Computed values

Crystal & Space group & System & Method & Remark & Result & observed \\
\hline
MoB (molybdenum monoboride) & Pnma & (102) facet & r²SCAN & - & work function 4.5 eV & - \\
NaNi3CoO8 & R-3m & temperature: 300 & Boltzmann equation in PET-MAD, on a structure that the potential relaxed and DFT didn't & - & MLIP-BTE fraction of phonon thermal conductivity arising from intermode tunneling at room temperature 1.22 %; fractional four-phonon scattering rate Γ4/Γ_tot of heat-carrying phonons at room temperature from the Boltzmann transport equation (BTE) using an ML interatomic potential 3.5 %; mean free path above which phonons carry half of the heat at room temperature (Boltzmann transport, machine-learned potential) 71.7 nm; aa component of the lattice thermal conductivity tensor at room temperature (phonon Boltzmann equation, ML interatomic potential) 27.36 W/m·K; MLIP-BTE κl ∥ b at room temperature 27.36 W/m·K; c-axis κ_lat at room temperature from Boltzmann transport with a machine-learned force field 22.57 W/m·K & - \\
InGeS & R-3m & - & r2SCAN+rVV10 & - & heat of formation -0.5 eV atom⁻¹ & - \\
Sc4Se3S2 & C2/m & - & r2SCAN+rVV10 & - & volume per atom 21 A^3/atom & - \\
PbS2 & P-3m1 & (0001) surface & r2SCAN+rVV10 & - & VBM depth below vacuum 6.9 eV & - \\
ferroelectric lithium niobate & - & temperature: 300 & HSE & - & phonon thermal conductivity along c at room temperature from Boltzmann transport calculations with the HSE06 hybrid functional 4.95 W/m·K & thermal conductivity = 4.4 W/(m K) (single crystal, along c, 300 K) \\
HgV2O6 (mercury(II) metavanadate) & Pbcn & - & r2SCAN+D4 & - & theoretical density 6.51 g/cm3; E_hull (compound itself excluded from the hull) 26 meV atom⁻¹ & - \\
monoclinic BaBiO3 & C2/m & (112) surface & r²SCAN & perhaps lowered by a distortion & surface energy per unit area 0.6 J m⁻² & - \\
high-pressure cubic palladium(II) fluoride & - & - & r²SCAN & - & bulk modulus 117 GPa & - \\
Ba7O6 & P-3m1 & - & r2SCAN+rVV10 & - & shear modulus 13 GPa; E 36 GPa & - \\
SmMoO3 & Pnma & temperature: 300 & r2SCAN+U & without scattering by spins & largest eigenvalue of κ_lat (r2SCAN+U, phonon BTE, T = 300 K) 4.80 W/m·K; average lattice thermal conductivity of the isotopically pure crystal at room temperature (BTE, r2SCAN+U) 4.13 W/m·K; a-axis lattice thermal conductivity κ_lat at room temperature (r2SCAN+U, phonon BTE) 3.82 W/m·K; r2SCAN+U phonon thermal conductivity in the b direction at room temperature from the Boltzmann transport equation 4.80 W/m·K; r²SCAN+U Boltzmann transport lattice thermal conductivity κ_lat along [001] at room temperature 3.60 W/m·K & - \\
Na4CaCd12In12 & I-43m & - & r²SCAN & - & heat of formation -0.1 eV atom⁻¹ & - \\
Cu2AuVSe4 (100) & P-42m & - & r²SCAN & - & surface energy per unit area 0.5 J m⁻² & - \\
BiAuO2 & Pnma & - & r²SCAN & - & heat of formation -0.8 eV atom⁻¹ & - \\
LiPrZn2Al2 & Cmmm & - & phonons alone in r2SCAN, at 300 K & - & mean free path of conduction electrons at room temperature with the r2SCAN meta-GGA 8.8 nm & - \\
MgTi2NbN4 (021) & Cmmm & - & r²SCAN & - & work function 2.7 eV & - \\
Pb7Bi4Te13 & P-1 & - & r2SCAN+rVV10 & - & bulk modulus 32 GPa & - \\
HoScNi (112) & Pnma & non-spin-polarized & r²SCAN & - & surface energy per unit area 1.3 J m⁻² & - \\
KAg3Sn4Si6As12 & R3m & temperature: 300 & Boltzmann equation in PET-MAD, on a structure that the potential relaxed and DFT didn't & - & MLIP-BTE fraction of phonon thermal conductivity arising from intermode tunneling at room temperature 11.16 %; fractional four-phonon scattering rate Γ4/Γ_tot of heat-carrying phonons at room temperature from the Boltzmann transport equation (BTE) using an ML interatomic potential 5.6 %; mean free path above which phonons carry half of the heat at room temperature (Boltzmann transport, machine-learned potential) 41.6 nm; aa component of the lattice thermal conductivity tensor at room temperature (phonon Boltzmann equation, ML interatomic potential) 1.51 W/m·K; MLIP-BTE κl ∥ b at room temperature 1.51 W/m·K; c-axis κ_lat at room temperature from Boltzmann transport with a machine-learned force field 1.45 W/m·K & - \\
YMg4Cu & Cmmm & - & phonons alone in r2SCAN, at 300 K & - & mean free path of conduction electrons at room temperature with the r2SCAN meta-GGA 8.6 nm & - \\
SiBCP & P3m1 & carriers: electrons & a thermal average over PBEsol's bands (fitted to HSE06's) & - & electron conductivity mass m*c from the HSE06 band structure 0.358 m_0 & - \\
Ti2MoC2N & P21/m & - & r²SCAN & - & calculated energy band gap 0.0 eV & - \\
NaIO3 (sodium iodate) & Pnma & - & a fit to the RPA's screening (on r2SCAN's bands) & - & range-separation parameter μ 1.33 Å⁻¹ & - \\
LiMn2Te3 & Imm2 & - & r²SCAN & - & maximum local moment m_max 4.27 μ_B; magnetic polarization J 0.56 T; absolute spin polarisation at the Fermi level 100 %; energetic preference for ferromagnetism over the lowest-lying alternative ordering 35 meV per magnetic atom & - \\
LiCuSc2O2Se2 & P-4m2 & - & HSEsol & - & net spin moment 0.0 μB per atom & - \\
V3SbO10 & Pc & - & r2SCAN+rVV10 & - & theoretical density 3.75 g/cm3; E_hull (compound itself excluded from the hull) 24 meV atom⁻¹; cohesion energy 5.53 eV atom⁻¹ & - \\
wolframite-type MgWO4 & P2/c & - & Meep, on r2SCAN+U with the gap of HSE06 & - & ER of the wire-grid polarizer (WGP) at 193 nm 36.6 dB; transmittance of the wire-grid polariser at a wavelength of 193 nm 24 % & - \\
BaCu2O4 & P4/mnc & - & HSE06+D3 & - & calculated minimum vertical gap between the valence and conduction bands 3.37 eV; calculated energy gap including spin-orbit interaction 2.84 eV; theoretical density 5.13 g/cm3; E_hull (compound itself excluded from the hull) 92 meV atom⁻¹ & - \\
MnF4 (manganese tetrafluoride) & I41md & temperature: 300 & r2SCAN+U & - & 4-phonon to total scattering rate ratio τ_4ph⁻¹/τ_tot⁻¹ for heat-carrying modes (phonon BTE, r2SCAN+U, 300 K) 13.5 %; mean free path at which the normalized cumulative κph reaches 0.5 at room temperature in r²SCAN+U BTE calculations 29.6 nm & - \\
CsHf2V3O12 & R-3c & temperature: 300 & r2SCAN+U & - & r²SCAN+U Boltzmann transport lattice thermal conductivity κ_lat along [001] at room temperature 1.02 W/m·K & - \\
Zn2SnS4 & I-42m & - & r²SCAN & - & bulk modulus 42 GPa & - \\
RbBa3Ca12Nb16O48 & Pm & - & r²SCAN & - & minimum plasma energy over polarizations 3.58 eV; ratio of the second-largest to the largest principal plasma energy 0.93; fraction of incident solar radiation absorbed by a flat surface 46 %; visible light transmission (VLT) at 10 nm film thickness 96 %; plasmonic FOM (−Re ε/Im ε) at 633 nm 1.00; R(633 nm) 44 % & - \\